- aqueous-phase [As(C₃H₃O₄)(OH)₂], trigonal pyramidal, singlet, ligand bound by 1 carboxyl O, protonated at carboxyl O; ligand, in any protonation state: malonate: ωB97M-V/SMD//B3LYP-D4 with no outer waters Wiberg bond order of the As–O(carboxyl) bond 0.56, WBI_min(As–OH) 0.84, WBI_max(As–OH) 0.87